Simulation summary

r2SCAN gives the (132) surface of Ta7Nb8PtC16 [P-1] a work function of 3.84 eV.
RPBE gives the (111) surface of Pd16B3 [C2/c] a work function of 4.48 eV.
r2SCAN predicts that the (001) surface of LiV2N3 [Cmcm] has a work function of 3.92 eV.
r2SCAN gives a (021)-oriented Ag5Mg2Li2 surface [P-1] a work function of 3.98 eV.
r2SCAN+rVV10 predicts that the (0001) surface of Co2Ga2Ge [P-3m1] (no spin) has a work function of 4.77 eV.
r2SCAN predicts that the (112) surface of Pt5SnP [P4/mmm] has a work function of 5.09 eV.
r2SCAN gives a (11-20)-oriented Fe3Zr2Ge surface [P63/mmc] a work function of 4.03 eV.
r2SCAN predicts that the (21-30) surface of Nb2Mn3Al [P63/mmc] has a work function of 4.00 eV.
r2SCAN gives a (100)-oriented PtCa3N surface [Pnma] a work function of 2.65 eV.
r2SCAN predicts that a (201)-oriented Au3Nb surface [Pmmn] has a work function of 4.86 eV.
r2SCAN predicts that a (211)-oriented Rh2Ho surface [Fd-3m] has a work function of 3.88 eV.
r2SCAN gives a (10-11)-oriented Cu7Y2 surface [R-3m] a work function of 3.21 eV.
r2SCAN+rVV10 predicts that a (100)-oriented bcc Y surface [Im-3m] has a work function of 2.87 eV. Measurements on Y (P63/mmc) find a work function of 3.2 eV (polycrystal).
r2SCAN predicts that a (10-11)-oriented RuV3Zr2 surface [P63/mmc] has a work function of 3.30 eV.
r2SCAN predicts that the (221) surface of La3Ga [Pm-3m] has a work function of 2.80 eV.
r2SCAN predicts that a (011)-oriented RhSi surface [P21/c] has a work function of 5.09 eV.